Zr2Pt2GeSn (R3m) by B3PW91 → calculated band gap 1.86 eV
Hf$_{2}$CSn (R3m) by DFT-PBEsol → phonon-limited resistivity at 300 K 14.0 μΩ cm
CaTa2O6 (C2/m) by DFT-PBEsol → elastic Debye temperature 392.6 K
SrCuPtSn$_{2}$ (I$\bar{4}$m2) by DFT (r2SCAN) → resistivity times mean free path, ρλ (along c) 14.66 10⁻¹⁶ Ω m²
LiIn$_{2}$NbO$_{6}$ (R3) by DFT (r2SCAN) → density 5.824 g/cm³, mean distance to the nearest neighbour 1.983 Å, lattice constant a 5.361 Å, lattice constant c 14.62 Å, mean distance from the In site to its 6 nearest neighbours 2.186 Å
CaIn$_{2}$SnO$_{6}$ (R3), at a pressure of 12 GPa by hybrid DFT (HSE06) (remark: without LO-TO splitting) → top optical phonon 686 cm-1
Ga$_{3}$In$_{2}$As$_{4}$Sb (Cm) by DFT-PBEsol (remark: without LO-TO splitting) → top optical phonon 251 cm-1
SnGe$_{3}$C$_{6}$ (I$\bar{4}$m2) by DFT-PBEsol → calculated band gap 0.00 eV